Computed values

Calculations on a (110)-oriented surface of PdCu$_4$Zn$_5$ (space group P4/mmm, no. 123) (6.3 Å thick film) with r2SCAN (remark: doubtful: the cells may differ in a second way, such as a distortion that only some of them made, so their differences needn't come from the stated change) yield a film thickness t from the outermost nuclear positions of 4.355 Å.

With AM05, we obtain for the (100) surface of Pt2NiZn (space group I4/mmm) (5.8 Å film) a calculated VBM–CBM gap of 0.00 eV.

Calculations on a (001) surface slab of Mg$_2$Pd$_2$Ga$_3$ (~12 Å thick, indexed on the ordered crystal's axes, outermost Ga replaced by Al) with HSE12s yield a calculated VBM–CBM gap of 0.00 eV.

Calculations on a (100)-oriented surface of TiV$_3$ (space group P4/nmm, no. 129) (7.5 Å thick film) with SevenNet-l3i5 (machine-learned potential) yield a specific surface energy of 2.13 J/m^2.

With HSE06, we obtain for the (110) surface of PtAuAgZn (space group P4mm) (8.1 Å film) (remark: doubtful) an electronic DOS in a window of about ±0.2 eV centered on the Fermi energy of 0.272 states/eV per atom.

With HSE06, we obtain for a (100)-oriented surface of Au$_6$AgIn$_2$ (space group P4$_2$/mnm, no. 136) (17.8 Å thick film) (remark: doubtful: it includes the strain energy of another functional's geometry) a specific surface energy of 0.98 J/m^2.

With r2SCAN+D3(BJ)-ATM, we obtain for a (001)-oriented surface of TlTaSe$_3$ (space group Pnma, no. 62) (14.7 Å thick film) a CBM depth below vacuum of 4.76 eV.

Calculations on a neutral O vacancy defect (site 1 of 5) in Ba$_2$VPO$_7$ (space group Cm, no. 8) (33-site supercell) with r2SCAN yield a total magnetization of the cell of 2 Bohr magnetons and a max. atomic spin moment m$_s$ of 1.199 Bohr magnetons.

Calculations on a neutral Sc vacancy (site 3 of 4) in Sc8N5 (space group R-3m) (52-atom cell, Sc-rich) with PBEsol yield an E$_{form}$ of 5.65 eV.

With SOGGA, we obtain for a neutral O vacancy (site 3 of 3) in Rb4K2Fe2O5 (space group Cm) (26-atom cell) a total magnetization of the cell of 1.993 Bohr magnetons and a max. atomic spin moment m$_s$ of 3.244 Bohr magnetons.

With r2SCAN+SOC, we obtain for a Zr-for-Nb substitution (site 1 of 2) in CoNb$_3$S$_6$ (space group P6$_3$22, no. 182) (1 of 12 replaced) (remark: doubtful: a missing or small moment may come from starting with too little spin, or none) an electronic DOS in a window of about ±0.4 eV centered on the Fermi energy of 0.409 states/eV per atom.

Calculations on a (110)-oriented surface of Mo$_2$RhNi (space group Pmmm, no. 47) (8.8 Å thick film) with HSE06 yield an electronic DOS in a window of about ±0.2 eV centered on the Fermi energy of 0.653 states/eV per atom.

Calculations on a neutral Ti vacancy defect (site 2 of 4) in WTi$_8$CrC$_{10}$ (space group C2/m, no. 12) (40-atom supercell, referenced to the pure elements) with SevenNet-0 (machine-learned potential) yield an E$_{form}$ of 6.88 eV.

Calculations on Bi$_4$AlGa$_3$O$_{12}$ (space group P2, no. 3) with mBEEF (remark: doubtful: it includes the strain energy of another functional's geometry) yield a formation enthalpy of -1.84 eV atom⁻¹.

Calculations on MnTeMoO$_6$ (space group P2$_1$2$_1$2, no. 18) with HSE06 (remark: not the ground state) yield a total magnetic moment per atom of 0.56 μB per atom.

Calculations on a Cr-for-Mn substitution in TiVWMn (space group F-43m, no. 216) (1 of 8 replaced) with vdW-DF-C09 (remark: doubtful: it includes the strain energy of another functional's geometry) yield a substitution energy of 0.46 eV.

Calculations on neutral Cu at an interstitial site in NaSr$_3$RuO$_6$ (space group R-3c, no. 167) (44-site supercell) with r2SCAN (remark: not the ground state) yield a largest displacement magnitude among host-lattice atoms of 1.204 Å.

With LDA, we obtain for a (100)-oriented surface of tetragonal TlS (space group I4/mcm, no. 140) (3.8 Å thick film) (remark: doubtful: it includes the strain energy of another functional's geometry) a specific surface energy of 0.35 J/m^2.

Calculations on Sc5Sb4S (space group I4/mmm) with PBEsol (remark: without LO-TO splitting) yield an ω$_{max}$(Γ) of 327 cm-1.

Calculations on a Si-for-In substitution (next to 1 In and 3 S) in In$_3$GaSeS$_3$ (space group Pm, no. 6) (1 of 12 replaced) with optPBE-vdW (remark: doubtful: it includes the strain energy of another functional's geometry) yield a substitution energy of 1.21 eV.

With r2SCAN+SOC, we obtain for Y$_3$AsS$_2$ (space group P-3m1, no. 164) (remark: doubtful: it includes the strain energy of another functional's geometry) a formation enthalpy of -2.17 eV atom⁻¹.

With rVV10, we obtain for a Rh-for-S substitution (site 2 of 3) in TiS$_3$ (space group P2$_1$/m, no. 11) (1 of 24 replaced) a total magnetization of the cell of 1 Bohr magnetons and a max. atomic spin moment m$_s$ of 0.513 Bohr magnetons.

Calculations on a P-for-N substitution in LaCN$_2$F (space group Cmcm, no. 63) (1 of 20 replaced) with r2SCAN (remark: doubtful: the cell isn't fully relaxed) yield a substitution energy of 3.11 eV.

Calculations on a neutral N vacancy defect (site 3 of 3) in Ta$_3$V$_2$N$_5$ (space group P-6m2, no. 187) (40-site supercell) with PBEsol yield an electronic DOS in a window of about ±0.4 eV centered on the Fermi energy of 0.204 states/eV per atom.